Computed values

PBEsol run on B1 InP finished: density of states within about 0.2 eV of the Fermi level = 0.525 states/eV per atom, mean Fermi velocity = 7.627 10⁵ m/s
LDA (VWN) run on Ni5CdP [P4/mmm] finished: density of states within about 0.2 eV of the Fermi level = 0.801 states/eV per atom
r2SCAN-L run on Cu3BiS4 [P-43m] finished: density of states within about 0.2 eV of the Fermi level = 0.697 states/eV per atom
HSE06 run on Sr2Ir4InGe3 [P-4m2], constrained to the Ca2Ir4InGe3 lattice finished: density of states within about 0.2 eV of the Fermi level = 0.346 states/eV per atom
r²SCAN run on B11 TiAu [P4/nmm], +2% biaxial strain in the (001) plane, other dimensions held finished: density of states within about 0.2 eV of the Fermi level = 0.532 states/eV per atom, mean Fermi velocity = 3.992 10⁵ m/s, energy relative to the unstrained cell = 12.41 meV/atom, mean in-plane stress, positive in tension = 5.988 GPa
PBEsol run on FePd3Cu [Cmcm] finished: density of states within about 0.2 eV of the Fermi level = 0.553 states/eV per atom, spin polarisation near the Fermi level = -43.46 %, shear modulus (Hill average) = 72.23 GPa, Young's modulus (Hill average) = 192.7 GPa, largest spin moment on one atom = 3.237 μB, Poisson's ratio (Hill average) = 0.334
HSE06 run on Ru2CoAl3 [P4/mmm] finished: density of states within about 0.2 eV of the Fermi level = 0.293 states/eV per atom
r²SCAN run on Nb2MnIn [P4/mmm], biaxially strained by -0.5% in the (001) plane finished: density of states within about 0.2 eV of the Fermi level = 0.671 states/eV per atom, mean Fermi velocity = 4.015 10⁵ m/s, energy relative to the unstrained cell = 1.012 meV/atom, mean in-plane stress, positive in tension = -1.740 GPa